First-principles data

Crystal	Symmetry	Functional	Result
Cu2DySi2	I4/mmm, tetragonal	r2SCAN	mean atomic volume 15.5 Å3/atom
film of rhombohedral Al$_{2}$O$_{3}$(01-12) on cubic Sc$_{2}$O$_{3}$(100)	-	r2SCAN+rVV10 with HSE06 band edges	barrier height for holes going from Al$_{2}$O$_{3}$ to Sc$_{2}$O$_{3}$ -1.37 eV; barrier height for electrons going from Sc$_{2}$O$_{3}$ to Al$_{2}$O$_{3}$ 1.14 eV
Ta2Ni3Zn	P63/mmc	r2SCAN	shear modulus μ 98 GPa; E-modulus 256 GPa
hexagonal CdSe(0001)B/rhombohedral SnSb$_{2}$Te$_{4}$(0001) junction, coincidence cell 2	-	r2SCAN+rVV10	work of separation per unit area 0.429 J m⁻²; shortest nearest-neighbour distance across the interface 3.10 angstrom; interfacial dipole 0.543 eV